Computed values

formula  space group  case  theory  result
Mn$_6$Te$_5$S  R3  uniaxial strain ε = +0.8% along [11-20]  PBEsol+DMFT  maximum PM-phase persistent d-shell moment 4.778 Bohr magnetons; largest instantaneous d-shell moment m$_{inst}$ 4.801 Bohr magnetons
HfTi$_2$Cr$_2$N$_5$  R3m  +0.8% biaxial strain parallel to (0001)  PBEsol+DMFT  maximum PM-phase persistent d-shell moment 2.639 Bohr magnetons; largest instantaneous d-shell moment m$_{inst}$ 2.925 Bohr magnetons
Cr$_6$N  P-31m  -  PBEsol+DMFT  maximum PM-phase persistent d-shell moment 0.355 Bohr magnetons; largest instantaneous d-shell moment m$_{inst}$ 2.070 Bohr magnetons; mass enhancement m*/m 1.451
LiMnN  Pmn21  on the lattice of LiFeN  PBEsol+DMFT  maximum PM-phase persistent d-shell moment 1.172 Bohr magnetons; largest instantaneous d-shell moment m$_{inst}$ 2.291 Bohr magnetons; mass enhancement m*/m 2.968
WMo$_2$S$_6$  P-6m2  -  PBEsol+DMFT  maximum PM-phase persistent d-shell moment 0.000 Bohr magnetons; largest instantaneous d-shell moment m$_{inst}$ 1.725 Bohr magnetons
TaRuCoAl  Pmmm  on the lattice of TaRuCoCu  PBEsol+DMFT  maximum PM-phase persistent d-shell moment 0.105 Bohr magnetons; largest instantaneous d-shell moment m$_{inst}$ 1.444 Bohr magnetons; mass enhancement m*/m 1.157
Cr$_6$InP  Pm-3  at the lattice parameters of Cr$_6$AlP  PBEsol+DMFT  maximum PM-phase persistent d-shell moment 0.170 Bohr magnetons; largest instantaneous d-shell moment m$_{inst}$ 1.923 Bohr magnetons; mass enhancement m*/m 1.256
Y3CoZn2  P4/mmm  at 1 GPa  PBEsol+DMFT  maximum PM-phase persistent d-shell moment 0.490 Bohr magnetons; largest instantaneous d-shell moment m$_{inst}$ 1.502 Bohr magnetons; mass enhancement m*/m 1.444
TiMnCoGa  F-43m  -2.4% biaxial strain in the (001) plane, other dimensions held  PBEsol+DMFT  maximum PM-phase persistent d-shell moment 1.050 Bohr magnetons; largest instantaneous d-shell moment m$_{inst}$ 2.056 Bohr magnetons; mass enhancement m*/m 1.805
L21 MnCo$_2$Si  -  +2% biaxial strain parallel to (111)  PBEsol+DMFT  maximum PM-phase persistent d-shell moment 3.332 Bohr magnetons; largest instantaneous d-shell moment m$_{inst}$ 3.527 Bohr magnetons
VRh  Pmma  -  PBEsol+DMFT  maximum PM-phase persistent d-shell moment 0.522 Bohr magnetons; largest instantaneous d-shell moment m$_{inst}$ 1.963 Bohr magnetons; mass enhancement m*/m 1.450
W$_2$MoCo$_3$  Pmm2  at 6 GPa  PBEsol+DMFT  maximum PM-phase persistent d-shell moment 0.324 Bohr magnetons; largest instantaneous d-shell moment m$_{inst}$ 1.746 Bohr magnetons; mass enhancement m*/m 1.411
V$_2$Mn$_4$GeSi  P4/mmm  P4/mmm atomic arrangement with 100% mixed pairs  PBEsol+DMFT  maximum PM-phase persistent d-shell moment 0.403 Bohr magnetons; largest instantaneous d-shell moment m$_{inst}$ 1.919 Bohr magnetons; mass enhancement m*/m 1.496
Ti2Mo2C3N  R-3m  -  PBEsol+DMFT  maximum PM-phase persistent d-shell moment 0.063 Bohr magnetons; largest instantaneous d-shell moment m$_{inst}$ 1.731 Bohr magnetons; mass enhancement m*/m 1.100
Mn$_2$FePb$_3$  Cmmm  -  PBEsol+DMFT  maximum PM-phase persistent d-shell moment 2.910 Bohr magnetons; largest instantaneous d-shell moment m$_{inst}$ 3.208 Bohr magnetons
MnRh$_2$TeO$_8$  P2/m  -  PBEsol+DMFT  maximum PM-phase persistent d-shell moment 2.997 Bohr magnetons; largest instantaneous d-shell moment m$_{inst}$ 3.161 Bohr magnetons